Simulation summary

With r2SCAN, we obtain for the recoil ejection of H from the surface of (0001) face of β-Si3N4 with 6.0 × 10¹⁴ NH2/cm² and 6.0 × 10¹⁴ NH/cm² (hydrogen at the very top of the slab, attached through 1 H–N bond, recoiling perpendicularly outward, 0 K, 1.50 nm² cell) a length of its H-N bond to the surface (before the kick) of 1.01 Å, a Bader charge of the kicked H (before the kick) of 0.41 e and a mean Bader charge of the N bonded to it (before the kick) of -1.65 e.